Formula	Case	Theory	Remark	Result
N-doped SiGe (F-43m, 8.7×10²⁰ cm⁻³, 3.7% of Si sites substituted)	ordered alloy, periodic array of neutral dopants, at the undoped r2SCAN lattice, no spin-orbit coupling	HSE06 on r2SCAN geometries	not checked against measurements	shift of the valence band edge on doping (aligned at the host's cores) -0.050 eV; spectral weight kept by the valence band edge 94 %; share of the valence band edge on N 1.6 %; shift of the conduction band edge on doping (aligned at the host's cores) -0.016 eV; spectral weight kept by the conduction band edge 93 %; share of the conduction band edge on N 2.9 %
substitutional F on the O site in amorphous In-Ga-O (In:Ga = 1:5)	at an O site originally bonded to Ga at 1.83 Å, Ga at 1.85 Å, In at 2.13 Å, Fermi level at the conduction band minimum, against ½F2 and ½O2	HSE06	a learned potential made the glass; not checked against measurements; one site in one model	formation energy (charge +1) 0.34 eV
amorphous InGaZnO4	O atom (bonded to 2 Ga and 1 Zn; 3.53 Å from the defect) at interstitial H (charge +1; as a hydroxyl; nearest metals Ga at 2.5 Å, Zn at 2.5 Å, Zn at 2.5 Å, Zn at 2.6 Å and Ga at 3.0 Å)	LAK on r2SCAN geometries	such values missed their lab check; a learned potential made the glass	quadrupole coupling C_Q of ¹⁷O 4.81 MHz
added Ru atom in a-W2N	relaxed from the largest voids, mean over sites	r2SCAN	a learned potential made the glass	Bader charge of Ru (at rest) -0.18 e; Bader volume of Ru (at rest) 16.1 Å³; magnetic moment of Ru (at rest) 0.0 μB; distance from Ru to its nearest atom (at rest) 2.15 Å
monoclinic (P21/c) Hf0.5Zr0.5O2 with Si on 6.25% of the cation sites	clamped to the polar phase's (001) plane at -2% biaxial strain, in its own lowest orientation, one quasi-random Hf15Zr15Si2O64 cell	r2SCAN+rVV10	not checked against measurements; the monoclinic phase is strongly distorted	energy relative to the polar Pca21 film -35.1 meV per formula unit
dissociation of InCl2(NH3) into InCl(NH3) and Cl in the gas phase	-	PBE0-D3(BJ)//ωB97X-D3(BJ)	not checked against measurements	bond dissociation energy at 0 K 2.35 eV
the aqueous oxidation of the Si-Ge bond of SiH-Ge at a corner of a ten-atom cage cut from silicon and capped with H, as on a (111) face, with Si elsewhere (a cluster model of SiGe) by H2O2	3 further explicit waters, etchant at 1 mol/L, multistep oxidation	B3LYP-D4/C-PCM	this method missed its lab check; ωB97M-V's barriers for Ge and SiGe are far above those from measured etch rates	Gibbs energy rise at 25 °C (between the two points that set ωB97M-V's barrier) 133.9 kJ/mol
addition reaction MoO2Cl2 + SiH2Cl2 → MoO(SiH2ClO)Cl3 in the gas phase	-	transition-state theory with Eckart tunneling on PW6B95-D3(BJ)//ωB97X-D3(BJ)	not checked against measurements; may be far slower at low pressure	log10 of the rate constant in cm³ molecule⁻¹ s⁻¹ (100 °C, high-pressure limit) -24.8; log10 of the rate constant in cm³ molecule⁻¹ s⁻¹ (200 °C, high-pressure limit) -22.8; log10 of the rate constant in cm³ molecule⁻¹ s⁻¹ (300 °C, high-pressure limit) -21.4; log10 of the rate constant in cm³ molecule⁻¹ s⁻¹ (400 °C, high-pressure limit) -20.5
clean W(110) surface	reaction Mo(MeCp)(CO)2(NO) → Mo(MeCp)(CO)(NO)* + CO* (Mo(MeCp)(CO)2(NO) = dicarbonyl(methylcyclopentadienyl)(nitrosyl)molybdenum) at a full inhibitor layer of acetic acid (bound by AcOH → C2H3O2* + ½ H2; 7.4 per nm²), 1.48 nm² cell, gas at 10 Pa	transition-state theory on optB88-vdW//r2SCAN+rVV10	not checked against measurements; the inhibitors move aside, over an unknown barrier; with estimated vibrations	log10 of the rate constant of the reaction from the adsorbed state in s⁻¹ (250 °C) -10.4
free-standing (001) slab of polar orthorhombic (Pca21) ZrO2 with 12 cation layers	polar axis c, with 1 × (OH⁻ added on the positive face and H⁺ added on the negative face) per 27 Å² cell	r2SCAN on r2SCAN+rVV10 geometries	not checked against measurements; rough, as the bare film leaves this phase	energy change from the bare film (per pair of charges put on the faces, taking up H2O, negative if favorable) -1.652 eV
one rhodium atom on free-standing monolayer 1H-MoSe2 with a vacancy of one molybdenum and three of its selenium neighbours (cut from the upper face)	-	rev-vdW-DF2 on r2SCAN+rVV10 geometries	not checked against measurements; leaving the opening costs more	barrier to pass through the sheet from where it lands (from above) 0.85 eV; barrier to pass through the sheet from where it lands (from below) 0.85 eV
gaseous Sn(iPr)(NMe2)3	name: tris(dimethylamido)(isopropyl)tin	ωB97M-V without VV10//ωB97X-D3(BJ)	not checked against measurements	mean static electronic polarizability 26.4 Å³
the Σ13 (431)[-111] symmetric tilt grain boundary in diamond-cubic C	-	HSE06	not checked against measurements	work of separation 7.86 J/m²
net deposition reaction Mo(C6H6)2 (g) + 2 SiH4 (g) -> MoSi2 (s) + 2 C6H6 (g) + 4 H2 (g)	-	r2SCAN+rVV10//rev-vdW-DF2	this method missed its lab check, putting depositions too far uphill	electronic reaction energy -3.32 eV; reaction free energy with each gas at 1 bar (200 °C) -5.08 eV; reaction free energy with each gas at 1 bar (300 °C) -5.43 eV; reaction free energy with each gas at 1 bar (400 °C) -5.78 eV
bare Cu(111) surface	ordered monolayer of the thiol C6HF5S (R-SH → RS* + ½ H2, R = pentafluorophenyl), 3.04 molecules per nm², 1 per cell	r2SCAN+rVV10 on rev-vdW-DF2 geometries	this kind of calculation missed its lab check; without the metal adatoms that real thiolates bind; such changes were mostly too negative	change in work function on coating 0.19 eV
amorphous Si3N4 with 4.3 NH2 and 4.3 NH per nm²	reaction [C2H3O2]* + Hf(OtBu)4 → OtBu* + [C2H3O2]Hf(OtBu)3 (Hf(OtBu)4 = tetrakis(tert-butoxo)hafnium) at a full inhibitor layer of acetic acid (bound by AcOH + NH2* → C2H3O2* + NH3; 4.3 per nm²), less one molecule per cell,, 1.16 nm² cell	r2SCAN+rVV10	an unconfirmed saddle; one patch of a glass that a learned potential made; the slab has a lower form	Bader charge of the reacting Si atom at the transition state 3.07 e; Bader charge of the reacting Hf atom at the transition state 2.69 e